Crystal  Space group  Case  Theory  Surface energy γ [J/m^2]
NbO2  P21/c  (001) surface  r2SCAN  1.2